Calculated properties

Crystal; Symmetry; Case; Theory; Remark; Result
hexagonal La2O3; P-3m1; Y on La's site next to interstitial O, charge +2, at a 4-fold site of O, C1 symmetry; r2SCAN; the structure may be metastable in r2SCAN; "2nd shortest O-O bond at the defect site 1.472 Å; d_min(O–O) at the defect 1.468 Å; net spin magnetic moment 0 Bohr magnetons"
CaF2; Fm-3m; O on F's site next to O on F's site, charge 0, D2h symmetry; HSE06 at r²SCAN's lattice; -; O–O bond length at the defect 1.498 Å
pristine GaAs (110) facet; -; O atom (bonded to O, and to As of the surface) of intact adsorbed O3, coverage 0.74 per nm²; r²SCAN+rVV10; "at best metastable, as a reacted form is lower; a bond of the surface opens"; "oxygen–oxygen bond length 1.41 Å; O–As bond length to the surface 1.90 Å; height along the surface normal, measured from the adsorbate-free slab's topmost heavy atom 1.2 Å"